DFT results

Compound & Symmetry & System & Functional & Remark & Result \\
\hline
BaMg4Si3 & P4/mmm & (001) surface, ending in half a plane of Ba over Si & r2SCAN & - & half the trace of the surface stress tensor (tensile positive) 1.1 N/m \\
K4(H6TeO6)(P4O12)·2H2O (001) & C2/c & H-terminated, with O, KHO (out of KH2O3) and OP beneath, from the bulk band edges & HSE06 & - & EA 2.1 eV \\
InGeO3 & P-31m & hydrogen interstitial (H_i), in the growth regime where the defect forms most readily & r²SCAN with HSE06 band edges & - & formation energy in the +1 charge state with the Fermi level at the valence band maximum -1.22 eV; formation energy in the 0 charge state with the Fermi level at the valence band maximum 1.47 eV \\
stannite-type Cu2ZnSiTe4 & - & magnesium incorporated on the copper sublattice (Mg_Cu), in the growth regime where the defect forms most readily & r²SCAN+rVV10 with HSE06 band edges & further charges may be stable & formation energy in the +1 charge state with the Fermi level at the valence band maximum 0.41 eV; formation energy in the 0 charge state with the Fermi level at the valence band maximum 1.42 eV \\
MgZn3Se4 & I-42m & lithium incorporated on the magnesium sublattice (Li_Mg) & r²SCAN with HSE06 band edges & further charges may be stable & unpaired electron count at charge 0 1; unpaired electron count at charge -1 0.00 \\
Mn2HfWO8 (010) & Cmmm & terminated by 2 O, with Mn2HfWO4 beneath, from the bulk band edges & r²SCAN+U & - & EA 5.6 eV \\
CsHoCdTe3 & Cmcm & cadmium-on-cesium antisite (Cd_Cs), in the growth regime where the defect forms most readily & r²SCAN+rVV10 with HSE06 band edges & - & formation energy ΔEf with the Fermi level at the center of the bandgap 1.26 eV \\
beta-dipotassium carbonate & - & hydrogen interstitial (H_i) & r²SCAN with HSE06 band edges & - & charge-state transition level (+/-) referenced to the VBM 3.43 eV; charge-state transition level (+/-) under the CBM 2.37 eV \\